clean α-Al2O3(0001) slab, C atom (bonded to O and Co, and to O of the surface) of intact adsorbed dicobalt hexacarbonyl tert-butylacetylene, areal coverage of 0.73 per square nanometer by r2SCAN+rVV10 (remark: a bond of the surface opens) -> bond length d(C-O) 1.24 Å, bond length d(C-Co) 1.96 Å, d(C–O_surf) 1.36 Å, height relative to the topmost heavy atom of the surface before adsorption 1.6 Å
zinc-blende AlAs (space group F-43m), Si on Al's site next to Te on As's site, charge 0, C3v symmetry, local vibrational mode: the 2nd highest of 3, mostly of atoms other than the defect's Si, 2-fold degenerate, in a phonon gap by PBEsol at r2SCAN's lattice (remark: its lab check passed, but had no case like this) -> harmonic vibrational frequency (64-site supercell, single k-point) 304 cm-1
amorphous In-Ga-Zn oxide (In:Ga:Zn = 2:1:3), Zn atom (bonded to 3 O; to 4 O without the defect; 2.57 Å from the defect) at interstitial H (charge -1; as a hydroxyl; nearest metals Zn at 2.3 Å, Zn at 2.3 Å, Zn at 2.5 Å, Zn at 2.6 Å and Zn at 2.8 Å) by r2SCAN (remark: not checked against measurements; a learned potential made the glass; metals trap two of the electrons, and in HSE06 such forms are almost never as stable as charge +1; includes a lasting rearrangement of the glass; without the cell's charged background, about 0.2 eV higher per unit of positive charge; with the core hole its sign may differ) -> Zn 1s binding energy shift without final-state effects, relative to the Zn average in the defect-free film 0.62 eV, Zn 1s binding energy shift without final-state effects, relative to the same atom in the absence of the defect 0.73 eV
cyclo[CH2CH2CH2CH2CH] on Al-terminated D0₂₃-type ZrAl3(110) by r2SCAN+rVV10//rev-vdW-DF2 (remark: the same calculation in rev-vdW-DF2 missed its lab check) -> reaction energy of formation from gaseous CH4 and gaseous H2 4.07 eV
clean aluminum (111) surface, ordered monolayer of the phosphonic acid C6H2F5O3P (R-PO(OH)2 → RPO3H* + ½ H2, R = pentafluorophenyl), grafting density 4.15 molecules/nm², 2 per simulation cell by optB88-vdW on rev-vdW-DF2 geometries (remark: not checked against measurements; a thicker slab binds a little more weakly) -> SAM formation energy per molecule vs the unfunctionalized surface and gas-phase precursor (negative if exothermic) -3.18 eV
Ta4N5 (space group I4/m, tetragonal), Bi_Ta by r2SCAN (remark: not checked against measurements) -> defect formation energy of dissolved Bi, chemical potentials fixed by bulk Bi and bulk Ta 7.74 eV
PtAl2 (platinum dialuminide) (space group Fm-3m, cubic), Br_i, Br kicks out one Pt and occupies its site, HBr and H2 partial pressures of 1 bar each, neglecting compound formation by PBEsol on rescaled r2SCAN geometries (remark: not checked against measurements; the lowest interstitial has a host atom off its site, which may take a high barrier to reach; in the undisturbed crystal it would dissolve less, bind to vacancies much more strongly and perhaps move faster) -> log₁₀ ceq (dissolved Br atoms per host atom, T = 100 °C) -22.7, log₁₀ ceq (dissolved Br atoms per host atom, T = 400 °C) -14.4, log₁₀ ceq (dissolved Br atoms per host atom, T = 800 °C) -10.5
2H-aluminium nitride, Cr_i, q = +3, S = 3/2, without phonon–carrier scattering, orientational average by PBEsol (partly with r2SCAN force constants) + T-matrix and Boltzmann transport (remark: the same calculation in r2SCAN missed its lab check on dopants that give free carriers; the defect's scattering is probably a little low; leaves out scattering by the defect's spin or reorientation) -> defect concentration nd that lowers κL by 10% at room temperature 4.3e+18 cm⁻³, defect concentration nd that lowers κL by 50% at room temperature 5.7e+19 cm⁻³
bare RuAl(110), ordered monolayer of the amine C4H11N (R-NH2 → RNH2*, R = butyl) by BEEF-vdW on rev-vdW-DF2 geometries (remark: this kind of calculation missed its lab check; r2SCAN+rVV10's magnetism here may be an artefact) -> SAM packing density with the lowest energy per adsorbate (3.19 vs 3.99 vs 5.32) 3.19 molecules/nm²
reaction Si2H6* + Cl* -> SiH3SiH2* + HCl* on silicon-terminated TaSi2(10-12) precovered with 9.2 Cl/nm², simulation cell of 1.53 nm² in the surface plane by harmonic transition-state theory on RPBE//rev-vdW-DF2 (remark: the surface itself rearranges; the layer rearranges into a higher form than its reference, and a lower one may exist; the layer has a lower arrangement that the search missed; the barrier may be too high, as the path starts above the reactants' lowest state; may include a further rebuilding of the surface; the layer is metastable) -> log10 of the backward rate constant in site⁻¹ s⁻¹ at 300 °C and unit coverages -12.4
α-cristobalite SiO2(101) with 4.9 Q³ silanols/nm², F atom (in F4W; bonded to W; one of 2 alike) of the adsorbed product of the step O-H* + O-WF5* → (O)2WF4* + HF (earlier: WF6 binds at O-H and loses F as HF), areal coverage of 0.61 per square nanometer by HSE06 ΔSCF on r2SCAN+rVV10 geometries (remark: not checked against measurements; the product may have lower forms; less sure, as electrons probably drifted into a level that the hole pulls down) -> F 1s XPS chemical shift referenced to the F atom bonded to W in the free WF6 molecule -1.96 eV
H2O on Rh(211) in the presence of preadsorbed EtCp (1.7 ligands/nm²), simulation cell of 1.78 nm² in the surface plane by rev-vdW-DF2 -> shortest O–Rh bond length between adsorbate and surface 2.34 Å, d_max(O-H) within the adsorbate 0.99 Å
m-hafnium(IV) oxide, Cu_i–S_O complex, charge +1, on the O site with 3 Hf at 2.04 to 2.14 Å, atom: Hf with 6 O at 2.06 to 2.31 Å, 1 S at 2.43 Å and 1 Cu at 2.66 Å, 2.4 Å from the defect by r2SCAN -> ground-state partial charge on hafnium from Bader analysis 2.53 e, change in Hf Bader charge relative to the perfect crystal -0.13 e
YCoGe2 (space group Cmcm), (110) top surface, current in that plane and perpendicular to [001], single crystal with fully diffuse surfaces by r2SCAN + a Boltzmann size-effect model (remark: not checked against measurements; its bulk resistivity comes from a calculation that missed its lab check) -> electrical resistivity as a 5 nm thin film at 295 K 104 μΩ·cm, electrical resistivity as a 10 nm thin film at 295 K 79.8 μΩ·cm, electrical resistivity as a 20 nm thin film at 295 K 67.0 μΩ·cm
4H-carborundum, V_Si–B_C complex, hk pair with h on the C sublattice and k on the Si sublattice, net magnetic moment 1 μB when the charge is -2 and 0 μB when it is -3 by DD-r2SCAN (remark: the same atoms are lower as another defect) -> configuration-coordinate difference ΔQ between the q = -2 and q = -3 equilibrium geometries 0.73 amu^½ Å, maximum atomic displacement between charge states -2 and -3 0.07 Å
Si(100)-2×1 surface saturated with H–Si–Si–NH2 dimers, all oriented the same way within a row, O atom (in C5H2F6O2; bonded to H and C; accepting an H bond from N, donating an H bond to O) of reacted hexafluoroacetylacetone (enol) (inserted into a surface Si-Si bond), areal coverage of 0.85 per square nanometer by r2SCAN ΔSCF on r2SCAN+rVV10 geometries (remark: its lab check passed, but had no case like this; other products may be lower) -> binding energy Eb of the oxygen 1s level with respect to the vacuum level of the surface without adsorbates (calibrated to one measured line) 537.91 eV
wz-ZnO with a cation-site Be concentration of 8.33%, Zn44Be4O48 SQS (one configuration), (0001) film strained biaxially by -3%, homogeneous +P to -P or reverse switching through the layered hexagonal structure by PBEsol (remark: not checked against measurements) -> energy barrier to polarisation reversal, ΔEb 334.7 meV per formula unit, energy offset of the reversed-polarization state from the starting state, without dopant migration 0.1 meV per formula unit, ½ΔP on switching, c-axis component 101.2 μC/cm2
unsupported 4-cation-layer (001) slab cleaved from ferroelectric o-Hf0.5Zr0.5O2 (Pca21), [001] polar axis, Hf and Zr on alternating atomic planes, H2O adsorbed on both surfaces at 2 per 26 Å² each by r2SCAN+rVV10 (remark: not checked against measurements; it may have no barrier to the lower form; only metastable) -> average bond length d_avg in cation layer 1 counted from the face on the positive side of the polarization 2.132 Å, average bond length d_avg in cation layer 2 counted from the face on the positive side of the polarization 2.131 Å, average bond length d_avg in cation layer 3 counted from the face on the positive side of the polarization 2.123 Å, average bond length d_avg in cation layer 4 counted from the face on the positive side of the polarization 2.131 Å
Ga-Zn-O in the amorphous phase (Ga:Zn at. ratio 5:1), O atom (bonded to 1 Ga and 2 Zn at 1.82 to 2.01 Å), sample 6, generated by quenching, no defect introduced by r2SCAN with semicore states (remark: such values missed their lab check; a learned potential made the glass) -> C_Q(¹⁷O) 5.41 MHz
Ta_Hf–N_O pair at the (100) 180° domain wall in Pca2₁ HfO2, tetragonal sense reversed at the wall, polar layers in step, q = 0, defect at (0, 0, 0) and (0.25, -0.25, 0.25) of the non-polar parent cell, 3-fold O, 51 Å²/defect of wall by LDA on r2SCAN+rVV10 geometries (remark: not checked against measurements; the wall slides freely from some places) -> domain-wall binding energy of the defect (positive = bound) 0.073 eV
ZrN (zirconium(III) nitride) (space group Fm-3m, cubic), free-standing 3.04 nm thick (111) film, 23-layer slab, Zr-terminated on both sides by PBEsol on rescaled r2SCAN geometries (remark: functionals differ widely on its moments; another spin state competes) -> maximum magnetic moment per atomic site 0.08 μB, lowest site magnetic moment (largest moment taken as positive) -0.08 μB, signed sum of atomic magnetic moments in the 23-atom cell 0.00 μB
(001)-oriented polar orthorhombic ZrO2 (space group Pca2_1) between short-circuited titanium-terminated TiC(111) electrodes, single-domain slab with 8 cation planes, rock-salt-structured TiC strained to match it, abrupt contacts, P = 0 for cubic fluorite by RPBE on r2SCAN+rVV10 geometries (remark: the same calculation in HSE06 missed its lab check; the film became distorted at an interface) -> Φn (P pointing away from the interface) 0.47 eV, EC − EF at the interface that the polarisation points towards 0.34 eV, hole barrier height for polarization directed away from the interface 3.47 eV, hole SBH at the interface on the head side of the polarization vector 3.59 eV
the reaction CH3CH(CH2)NCHCH* → CH3CH(CH)NCHCH* + H* on Ni/Si-terminated NiSi(010) (axes b < a < c) by optB88-vdW//rev-vdW-DF2 (remark: the same calculation in rev-vdW-DF2 missed its lab check) -> activation barrier relative to the adsorbed reactant 1.32 eV
an antiparallel bilayer of GaSe-type AlS on HfS2 midway between AbC AccA and AbC BaaB stacking, sites lettered from the bottom, anions in capitals, strained to a common lattice by HSE06-D3(BJ) on r2SCAN+rVV10 geometries (remark: not checked against measurements) -> electrostatic potential step Δφ across the slab (vacuum above minus below) 17.9 mV
beta-Ga2O3 (010) (clean surface), F atom (in F4Mo; bonded to Mo; F-Mo 1.83 Å) of reacted MoF6 (split into F4Mo (on Ga and O) and 2 × F (on Ga)), areal coverage of 0.73 per square nanometer by r2SCAN ΔSCF on r2SCAN+rVV10 geometries (remark: its lab check passed, but had no case like this; the surface is metastable, as it has a lower form; other products may be lower; less sure, as electrons probably drifted into a level that the hole pulls down) -> binding energy Eb of the fluorine 1s level with respect to the vacuum level of the surface without adsorbates (calibrated to one measured line) 690.89 eV
amorphous 2:1:1 indium-gallium-zinc oxide, In atom (bonded to 6 O; to 5 O without the defect; 3.45 Å from the defect) at interstitial H (charge -1; as a hydroxyl; nearest metals Zn at 2.6 Å, In at 2.7 Å, In at 3.0 Å, In at 3.1 Å and In at 3.1 Å) by HSE06 on r2SCAN geometries (remark: such values missed their lab check, which had only other elements; a learned potential made the glass; metals trap two of the electrons, and in HSE06 such forms are almost never as stable as charge +1; includes a lasting rearrangement of the glass) -> ¹¹⁵In quadrupolar coupling constant C_Q 201 MHz
GaF3 + CH3CH(CH3)OH → Ga(CH3CH(CH3)O)F2 + HF (protonolysis, gas phase) by collision-limit rate theory on r2SCAN-D4//ωB97X-D3(BJ) (remark: the same calculation in ωB97M-V missed its lab check on rates; no saddle was found, and the real rate may be far lower; the pair may be trapped as a complex) -> log10 rate constant (upper bound, cm3 molecule-1 s-1, 100 °C, high-P limit) -12.3, log10 rate constant (upper bound, cm3 molecule-1 s-1, 200 °C, high-P limit) -12.0, log10 rate constant (upper bound, cm3 molecule-1 s-1, 300 °C, high-P limit) -11.8, log10 rate constant (upper bound, cm3 molecule-1 s-1, 400 °C, high-P limit) -11.6
BN (boron nitride), recoiling N atom, hexagonal BN structure, atom with 3 B neighbours, 192 atoms at 0 K, lattice from r2SCAN+rVV10, recoil direction [0 -1 1 0.32] (63° from a bond), passing 1.2 Å from the B atom 2.6 Å along the path by r2SCAN molecular dynamics -> maximum excursion d_max of the primary knock-on atom (PKA) following a recoil of 11.9 eV 1.24 Å, maximum excursion d_max of the primary knock-on atom (PKA) following a recoil of 14.3 eV 1.45 Å, maximum excursion d_max of the primary knock-on atom (PKA) following a recoil of 17.2 eV 1.70 Å, maximum excursion d_max of the primary knock-on atom (PKA) following a recoil of 20.6 eV 2.00 Å, maximum excursion d_max of the primary knock-on atom (PKA) following a recoil of 22.6 eV 2.28 Å, maximum excursion d_max of the primary knock-on atom (PKA) following a recoil of 24.8 eV 4.14 Å
zinc-blende indium monoantimonide (space group F-43m, cubic), Ca_In by r2SCAN+rVV10 -> unpaired electron count at charge 0 1, unpaired electron count at charge -1 0.0, Ca site-projected magnetic moment inside the PAW augmentation sphere, defect charge 0 0.03 μB
the reaction MoOCl3* → MoCl3* + O* on Mo(110) precovered with 23.2 B per nm², 1.12 nm² cell by harmonic transition-state theory on rev-vdW-DF2 (remark: this method missed its lab check on clean surfaces' barriers; the barrier may be too high, as the path starts above the reactants' lowest state; may be too fast, as any rise to the separated fragments isn't counted) -> log₁₀ of the forward rate constant kf (s⁻¹) at 200 °C 0.0, log₁₀ of the forward rate constant kf (s⁻¹) at 300 °C 2.4, log₁₀ of the forward rate constant kf (s⁻¹) at 400 °C 4.2, log10 of the reactive sticking coefficient at 300 °C 0.0
amorphous 2:3:1 indium-gallium-zinc oxide, O atom (bonded to 1 In, 2 Ga and 1 Zn at 1.91 to 2.42 Å), sample 4, generated by quenching, no defect introduced by r2SCAN with semicore states (remark: such values missed their lab check; a learned potential made the glass) -> C_Q(¹⁷O) 2.80 MHz
amorphous InGaZnO4 (cooled at 3 K/ps), In atom (with a share of the trapped electrons; neighbours O at 2.18, 2.21 and 2.24 Å; nearest metal Ga at 2.66 Å; 1.88 Å from the defect) at an O vacancy holding one H (charge -1; as H on metal; the missing O was bonded to 1 In, 1 Ga and 1 Zn; nearest metals Ga at 1.6 Å, In at 1.9 Å, Zn at 1.9 Å, Ga at 3.2 Å and In at 3.5 Å) by r2SCAN (remark: such values missed their lab check, which had only other elements; a learned potential made the glass; metals trap two of the electrons, and in HSE06 such forms are almost never as stable as charge +1; includes a lasting rearrangement of the glass; the sign means little, as η is near 1) -> ¹¹⁵In quadrupolar coupling constant C_Q -311 MHz, quadrupolar asymmetry parameter ηQ 0.93